When Y2Mn3RuSi4 [C222] is calculated with HISS (remark: doubtful), the mixing enthalpy with respect to I4/mmm YMn₂Si₂ and I4/mmm YRu₂Si₂ is 17.33 meV per atom.
When B₃GaN₂P₂ [Imm2, orthorhombic] is calculated with SOGGA (remark: doubtful: it includes the strain energy of another functional's geometry), the enthalpy of formation is -0.06 eV/atom.
When Nb₂PdTi₃ [P4/mmm, tetragonal] is calculated with PET-MAD-S 1.6 (machine-learned potential), the cell volume per atom is 16.8 Å^3/atom.
We ran PBEsol+SOC on GeRuTa [P6̄m2, hexagonal] and found that its electronic DOS in a window of about ±0.2 eV centered on the Fermi energy is 0.511 states/eV per atom and its ⟨vF⟩ is 5.642 10⁵ m/s.
We ran vdW-DF-cx on LaO₆PbSb [P312, trigonal] and found that its computed bandgap energy is 1.77 eV.
We ran GFN1-xTB (tight binding) on rhombohedral BN (+2% [112̄0] uniaxial strain) and found that its strain energy is 8.581 meV per atom and its uniaxial stress (tension positive) is 14.70 GPa.
We ran LAK on CuGaY₂ [Fm3̄m, cubic] and found that its electronic DOS in a window of about ±0.2 eV centered on the Fermi energy is 0.581 states/eV per atom and its ⟨vF⟩ is 3.519 10⁵ m/s.
We ran N12 on As₄Ga₃In₃Sb₂ [P3m1, trigonal] and found that its enthalpy of formation is -0.15 eV/atom.
When AuCa₂Cu [P4/mmm, tetragonal] is calculated with optPBE-vdW, the enthalpy of formation is -0.52 eV/atom.
When ordered Mg₀.₆Hg₀.₄O [Immm, orthorhombic] is calculated with PET-OMAD-S (machine-learned potential), the cell volume per atom is 11.5 Å^3/atom.
We ran DFT-r2SCAN on ordered In₀.₅Ga₀.₅BN₂ [I4̄2m, tetragonal] and found that its cell volume per atom is 9.2 Å^3/atom.
We ran DFT-PBEsol on Li2BaTe2 [I4/mmm] and found that its θD^el is 212.6 K.
We ran DFT (LDA) on AgCoNbNi₃ [R3m, rhombohedral] and found that its electronic DOS in a window of about ±0.4 eV centered on the Fermi energy is 0.857 states/eV per atom and its mixing enthalpy with respect to F4̄3m NbAgCo₄ and F4̄3m NbAgNi₄ is 4.554 meV per atom.
We ran GFN1-xTB (tight binding) on ordered In₀.₂₅Ga₀.₂₅Al₀.₅P [P4̄2m, tetragonal] and found that its cell volume per atom is 22.7 Å^3/atom.
When Ta2O5 [Cmmm] (+2.4% biaxial strain in the (010) plane) is calculated with r²SCAN+D3(BJ)-ATM (remark: without LO-TO splitting), the highest phonon wavenumber at q = 0 (without LO–TO splitting) is 859 1/cm.
We ran DFT-PBEsol on AgMg2AlS4 [I-42m] (remark: doubtful) and found that its lattice thermal conductivity at room temperature, averaged over x, y and z is 3.632 W/m-K, its lattice thermal conductivity perpendicular to the c axis at room temperature is 3.590 W/m-K and its isotropic average of the lattice thermal conductivity tensor at room temperature in the absence of isotopic disorder is 3.660 W/m-K.